| Crystal | Space group | Case | measured | Functional | Remark | Result |
|---|---|---|---|---|---|---|
| Pb$_{4}$AsP$_{3}$ | P-3, no. 147 | temperature: 600, bands: hse06, carriers: holes, doping: 19 | - | strained cells' levels (r2SCAN, without spin-orbit coupling) | - | deformation potential constant for holes 1.4 eV |
| ZnSiO$_{3}$ | Pnma, no. 62 | - | - | PBE0 | without LO-TO splitting | top zone-centre optical mode 856 cm⁻¹ |
| K$_{2}$NaMoO$_{3}$F$_{3}$ | R3, no. 146 | gap: G0W0 | - | the Bethe-Salpeter equation (on r2SCAN's bands, from G0W0's gap) | - | calculated energy of the lowest optically active exciton (with E$_{g}$ from G0W0) 5.21 eV |
| RbNaMgSb | P4/nmm, no. 129 | - | - | DFT-r2SCAN | - | ΔR between polarizations at 555 nm 12 points |
| Sc$_{3}$Se$_{2}$S$_{2}$(001) slab | C2/m, no. 12 | - | - | DFT-r2SCAN | - | specific surface energy 0.48 J m-2 |
| Mg$_{4}$RhPd | F-43m, no. 216 | - | - | DFT-r2SCAN | - | magnetic moment 0.00 Bohr magnetons per atom |
| Ti$_{3}$NbN$_{4}$ | P6$_{3}$/mmc, no. 194 | - | - | DFT-r2SCAN | - | calculated energy gap 0.00 eV |
| beta-As2Te3 | R-3m | - | As2Te3 (monoclinic, C2/m): formation enthalpy = -37.7 kJ/mol (298.15 K) | HSE06+D3 | - | formation energy from the elements 0.00 eV/atom |
| NbV$_{3}$O$_{10}$ | P4/n, no. 85 | - | - | r2SCAN+U with the gap of HSE06, with independent particles | - | film extinction coefficient at 248 nm 1.30; real part of the film's complex refractive index at 248 nm 2.85 |
| SiSeS | Pmmn, no. 59 | carriers: electrons | - | a thermal average over PBEsol's bands (fitted to HSE06's) | - | HSE06 conductivity effective mass of electrons 0.369 m_0 |
| half-Heusler ScPtSb | - | - | - | DFT-HSE06 | - | formation energy from the elements -1.38 eV/atom |
| BeInAlSiAs$_{4}$ | I-4, no. 82 | - | - | r2SCAN+rVV10 with the gap of HSE06, with independent particles | - | max. principal optical refractive index extrapolated to zero photon energy 3.10; WDD single-effective-oscillator energy E$_{o}$ 4.6 eV |
| TaNiGa | Pnma, no. 62 | - | - | r2SCAN, harmonic | - | single-axis r.m.s. atomic displacement √⟨u²⟩ of Ni at T = 298 K (r2SCAN meta-GGA) 0.07 angstrom |
| Mg$_{3}$Zr$_{8}$N$_{11}$ | R-3m, no. 166 | - | - | DFT-r2SCAN | - | bulk modulus K 218 GPa |
| valentinite (Sb$_{2}$O$_{3}$) | - | gap: G0W0, wavelength: 193, period: 100, width: 30, height: 150 | - | r2SCAN+rVV10 with the gap of G0W0 from r2SCAN, with independent particles | - | real part of the film's complex refractive index at 193 nm 2.63; film extinction coefficient at 193 nm 1.04 |
| Cs2RbInBiAs | Ima2 | - | - | r2SCAN+rVV10 | - | average volume per atom 42.1 A^3/atom |